Simulation summary

When monoclinic Zr$_{11}$P$_{4}$S$_{24}$ (C2/m) is calculated with HSE06, the calculated band gap is 0.20 eV. When rhombohedral copper palladium aluminum oxide Cu$_{4}$PdAl$_{5}$O$_{10}$ (R$\bar{3}$m) is calculated with r2SCAN, the heat of formation is -2.27 eV/atom. We ran r2SCAN on SrY2Se4 (P2/m) and found that its cell volume per atom is 30.4 Å^3/atom. When monoclinic SbAs (C2/m) (start: HSE06) is calculated with G0W0@HSE06 with spin-orbit coupling, the classification margin from one-shot GW is 0.25 eV, the E$_{inv}$ (G0W0, negative for inverted bands) is -0.25 eV and the persistent inversion energy in the single-shot GW approximation is -0.25 eV. We ran r2SCAN on HfZr2N4 (P63/mmc) and found that its heat of formation is -1.78 eV/atom. When monoclinic scandium gallium oxide ScGa$_{3}$O$_{3}$ (C2/m) is calculated with r2SCAN, the cell volume per atom is 14.2 Å^3/atom. When W3OsC4 (P-6m2) is calculated with r2SCAN, the volumetric mass density is 15.97 g/cm3, the decomposition energy ΔE$_{d}$ (compound minus competing phases) is 161 meV per atom, the atomization energy per atom is 7.78 eV/atom and the DOS at the Fermi level is 0.24 per eV per atom. When trigonal intermetallic RhPd$_{2}$ (P$\bar{3}$m1) is calculated with r2SCAN, the calculated band gap is 0.00 eV. When the (210) surface of tetragonal BaTiO3 (P4mm) is calculated with r2SCAN, the VBM depth below vacuum is 5.62 eV. When ScAg3Sb2 (P4mm) is calculated with r2SCAN+rVV10, the volumetric mass density is 7.98 g/cm3, the decomposition energy ΔE$_{d}$ (compound minus competing phases) is 91 meV per atom, the atomization energy per atom is 3.50 eV/atom and the DOS at the Fermi level is 0.36 per eV per atom. When orthorhombic lanthanum vanadium antimonide La$_{2}$V$_{5}$Sb$_{3}$ (Amm2) is calculated with r2SCAN+rVV10, the heat of formation is -0.53 eV/atom. When trigonal Cr$_{2}$TiCN$_{2}$ (P$\bar{3}$m1) is calculated with r2SCAN, the largest atomic magnetic moment is 2.21 μB, the μ_0M_s is 0.00 T and the E(lowest non-FM order) − E(FM) is -183 meV per magnetic atom.